First-principles data

HSE06 run on NaCeO2 [I41/amd, no. 141] finished: calculated least direct gap = 2.56 eV
HSE06 run on CaMn2P2 [P-3m1] finished: calculated least direct gap = 1.54 eV
HSE06 run on BaYAgTe2Se [C2/m] finished: calculated least direct gap = 1.57 eV, calculated band gap with spin-orbit coupling = 1.17 eV, calculated least direct gap with spin-orbit coupling = 1.42 eV
r2SCAN+rVV10 run on CsTlRuO4 [I-4, no. 82] finished: calculated least direct gap = 1.19 eV, calculated band gap with spin-orbit coupling = 1.05 eV
r2SCAN run on RhS2 [Pnma, no. 62] finished: calculated least direct gap = 0.74 eV
HSE06 run on Ca2MnSb2 [Cmc21, no. 36] finished: calculated least direct gap = 1.39 eV, calculated band gap with spin-orbit coupling = 0.99 eV
r2SCAN run on Cs4RbReO6 [C2/m, no. 12] finished: calculated least direct gap = 2.72 eV, calculated band gap with spin-orbit coupling = 2.60 eV
GW (G₀W₀@r2SCAN) run on NaLiS [P4/nmm, no. 129] finished: calculated least direct gap = 5.35 eV, quasiparticle weight at valence top = 0.78, quasiparticle weight at conduction bottom = 0.83